[rev-vdW-DF2] solid C10H24Cl2GeN6 (SMILES CN(C)C(=[N][Ge]([Cl])([Cl])[N]=C(N(C)C)N(C)C)N(C)C), molecular solid crystallizing in P21/c, primitive cell containing 4 formula units: lowest optical phonon wavenumber at Γ = 23 cm-1
[r²SCAN+rVV10] a shorted capacitor of polar (Pca21) Hf0.5Zr0.5O2 (001) between W(110) electrodes, 8 cation planes thick, ordered alloy, bcc W strained to fit the film, abrupt single-domain model, polarization counted from cubic fluorite, with Ru in place of the metal of the electrode's first plane at its top interface, polarized away from the top interface, at the interface that the polarization points away from (remark: not checked against measurements): distance from the film's outermost cations to the electrode's first plane = 2.84 Å, buckling of the electrode's first plane = 0.35 Å, Bader charge of the nearer half of the electrode = 1.72 e/nm², mean Bader charge of the film's outermost O = -1.17 e, greatest height of the film's O beyond its outermost cations = 1.30 Å
[HISS] unsaturated bond on Si coordinated by two Si atoms and one O atom close to where the HfO2/SiO2 film meets the Si(001) surface (model 2), 0.5 Å into the Si from interface 1, the upper (001) face of Si against SiO2, total charge -1, reaction: Si-H + H in a bond of the channel → bare Si + H2 (remark: one path at one site in one model; the bonds that change differ from those named; an end point may not be fully relaxed; the same calculation in HSE06 missed its lab check): energy of the transition state relative to the neutral dangling bond alone, H2 in the gas and an electron at the conduction edge of Si = 1.29 eV
[PBEsol on rescaled r²SCAN geometries] iridium monosilicide [Pnma], Br trapped at a vacancy of Ir, Br coordinated by 6 Si and 1 Ir (remark: not checked against measurements; the lowest interstitial has a host atom off its site, which may take a high barrier to reach; the small cell strains the interstitial, raising its energy): binding energy of interstitial Br to the vacancy (positive if they attract, without zero-point energy) = 3.50 eV, binding energy of interstitial Br to the vacancy (positive if they attract, with zero-point energy from r2SCAN) = 3.49 eV
[HSE06 on r²SCAN geometries] amorphous In-Ga oxide (In:Ga = 1:2), O atom (bonded to 1 In and 2 Ga at 1.87 to 2.09 Å), defect-free, quenched sample 5 (remark: such values missed their lab check; a learned potential made the glass): quadrupole coupling C_Q of ¹⁷O = 4.17 MHz
[PBEsol on r²SCAN+rVV10 geometries] CoSi2(001)/Pca2_1-Hf0.5Zr0.5O2(001)/CoSi2(001) junction in short circuit with Si termination of both electrodes, 8 cation planes thick, ordered alloy, fluorite-type CoSi2 strained to fit the film, abrupt single-domain model, polarization counted from cubic fluorite, with 1/2 O added for each outermost cation at its top interface, polarized away from the top interface (remark: not checked against measurements; the electrode is strained by up to 5.1%): shift of the top interface's electron barrier from the stoichiometric interface's = 0.90 eV
[LAK on r²SCAN geometries] amorphous In-Ga-O with In:Ga = 1:5, Ga atom (bonded to 4 O; to 5 O without the defect; 2.05 Å from the defect) at an O vacancy (charge +2; the missing O was bonded to 1 In and 2 Ga; nearest metals Ga at 2.1 Å, Ga at 2.4 Å, In at 2.5 Å, Ga at 3.6 Å and Ga at 3.6 Å) (remark: such values missed their lab check; a learned potential made the glass; includes a lasting rearrangement of the glass): quadrupole coupling C_Q of ⁷¹Ga = -8.7 MHz
[rev-vdW-DF2] O2 adsorbed on the Rh(211) surface with 1.7 preadsorbed Cp ligands per nm², cell cross-section 1.78 nm^2 (remark: it may split as it lands; the search may have missed a lower arrangement of the layer): net Bader charge on the adsorbate = -0.73 e, work function change on adsorption = 0.20 eV, highest harmonic wavenumber of the adsorbate = 729 cm-1